DFT results

platinum cobaltate delafossite by RPBE + Boltzmann transport (remark: the same calculation in r2SCAN missed its lab check) => phonon-limited electrical resistivity along a at 295 K 3.13 μΩ cm, ρ_ph along the c axis at 295 K 954 μΩ cm, ρ_ph,avg at 295 K (average over directions) 4.68 μΩ cm
Heusler Ni2TaAl by RPBE + Boltzmann transport (remark: the same calculation in r2SCAN missed its lab check; the lattice has imaginary phonons at 295 K in one or more functionals) => phonon-limited electrical resistivity at 295 K 62.0 μΩ cm, phonon-limited electrical resistivity at 373 K 77.5 μΩ cm
L21 Au2ScAl by r2SCAN + Boltzmann transport (remark: this method missed its lab check; the phonons aren't converged; the lattice has imaginary phonons at 295 K in one or more functionals) => phonon-limited electrical resistivity at 295 K 42.4 μΩ cm, phonon-limited electrical resistivity at 373 K 52.6 μΩ cm